First-principles data

Q: What does PBE give for intermetallic AuCuAl4 (Cccm) (uniaxial strain ε = +2.4% along [100])?
A: The density of states within about 0.4 eV of the Fermi level is 0.364 states/eV per atom, the energy relative to the unstrained cell is 2.557 meV/atom and the uniaxial stress, positive in tension is 1.882 GPa.

Task: estimate the PBEsol result for Si6C (R3m) (uniaxial strain ε = -2.25% along [11-20]).
Answer: density of states within about 0.4 eV of the Fermi level 0.128 states/eV per atom, energy relative to the unstrained cell 3.520 meV/atom and uniaxial stress, positive in tension -3.002 GPa

Q: What does SCAN give for the titanium ruthenium platinum silicide TiRuPt2Si8 (P2/m) (under 4 GPa pressure)?
A: The density of states within about 0.4 eV of the Fermi level is 0.332 states/eV per atom.

Q: What does PBEsol give for Al8C3Si3 (Cm) (+2% (001) biaxial strain)?
A: The density of states within about 0.4 eV of the Fermi level is 0.228 states/eV per atom, the energy relative to the unstrained cell is 5.404 meV/atom and the mean in-plane stress, positive in tension is 2.049 GPa.

Task: estimate the LDA result for the cobalt platinum silicide Co3PtSi8 (C2/m).
Answer: density of states within about 0.4 eV of the Fermi level 0.288 states/eV per atom

Task: estimate the PBEsol result for the yttrium scandium aluminum phosphide YScAl2P4 (R-3m).
Answer: density of states within about 0.4 eV of the Fermi level 0.238 states/eV per atom

Task: estimate the PBEsol result for MoGeSi (P4mm).
Answer: density of states within about 0.4 eV of the Fermi level 0.170 states/eV per atom

Task: estimate the revPBE result for CSi2 (P3m1).
Answer: density of states within about 0.4 eV of the Fermi level 0.226 states/eV per atom

Q: What does WC give for L10 PdAu (remark: doubtful: the average over energy may be far from the value at the Fermi level itself, and can even change the other way)?
A: The density of states within about 0.4 eV of the Fermi level is 0.719 states/eV per atom.

Q: What does SCAN give for PbSi5Ge4C2 (Cm) (+1.5% (001) biaxial strain, out-of-plane dimension fixed)?
A: The density of states within about 0.4 eV of the Fermi level is 0.093 states/eV per atom.

Q: What does LAK give for the hafnium zirconium titanium nitride HfZrTi4N6 (C2)?
A: The density of states within about 0.4 eV of the Fermi level is 0.396 states/eV per atom.

Task: estimate the GFN1-xTB (tight binding) result for NbW2MoS8 (P3m1) (-2% biaxial strain in the (0001) plane).
Answer: density of states within about 0.4 eV of the Fermi level 0.254 states/eV per atom, energy relative to the unstrained cell 8.629 meV/atom and mean in-plane stress, positive in tension -4.325 GPa